First-principles data

| Compound | Symmetry | Method | Remark | Result |
|---|---|---|---|---|
| orthorhombic TiMg<sub>2</sub>H<sub>6</sub> | Immm | r²SCAN | - | largest atomic moment 0.74 μB; magnetisation 0.00 T; size of the spin polarisation at Fermi level 0.0 %; lead of parallel spins over the best other order -202 meV per magnetic atom |
| orthorhombic Ba1 Ho2 Ni1 O5 | Immm | HSE | 4f moments left out | largest atomic moment 1.62 μB; magnetisation 0.00 T; lead of parallel spins over the best other order -57 meV per magnetic atom |
| Mo3O3Cl11 | P1 | r²SCAN+U+rVV10 | the magnetic order is undecided | largest atomic moment 0.62 μB; magnetisation 0.03 T; lead of parallel spins over the best other order 0.0 meV per magnetic atom |
| KCoCl3 | R-3c | r²SCAN+U | - | largest atomic moment 2.65 μB; magnetisation 0.00 T; lead of parallel spins over the best other order -68 meV per magnetic atom |
| quadruple perovskite CaCu3Fe4O12 | Im-3 | r²SCANh | - | largest atomic moment 3.39 μB; magnetisation 0.80 T; lead of parallel spins over the best other order 23 meV per magnetic atom |
| MnCo3NiGa3 | R-3m | GGA-PBE | - | largest atomic moment 3.03 μB; magnetisation 0.65 T; size of the spin polarisation at Fermi level 31 %; lead of parallel spins over the best other order 29 meV per magnetic atom |
| tetragonal CoCuK<sub>2</sub>O<sub>4</sub> | I-4 | r²SCAN | - | largest atomic moment 2.82 μB; magnetisation 0.40 T; lead of parallel spins over the best other order 66 meV per magnetic atom |
| orthorhombic CoRb<sub>3</sub>Cl<sub>5</sub> | P222<sub>1</sub> | r²SCAN+U+rVV10 | - | largest atomic moment 2.58 μB; magnetisation 0.00 T; lead of parallel spins over the best other order -12 meV per magnetic atom |